the gas-phase dissociative ionization e⁻ + C2HF3 → CHF=CF + F⁺ + 2 e⁻, parent molecule: trifluoroethylene by PBE0-D3(BJ)//ωB97X-D3(BJ) → thermochemical threshold energy at 0 K 22.83 eV